Computed values

Q: What does PBE+rVV10L give for ordered IrGe₀.₅Si₀.₅ in #4 (+0.75% (001) biaxial strain)?
A: The calculated band gap is 0.00 eV.

Q: What does PBE+rVV10L give for Pt2MgCoO4 in P2/m?
A: The calculated band gap is 0.00 eV.